DFT results

Formula & System & Theory & Remark & Segregation energy from substitutional solution in the NiSi bulk (negative when the solute is bound) [eV] \\
\hline
B substituting for Si at the (110) twin boundary in MnP-type NiSi & substituting for Si 1.9 Å from the boundary plane, one solute atom per 0.68 nm² & r²SCAN & not checked against measurements & -0.21 \\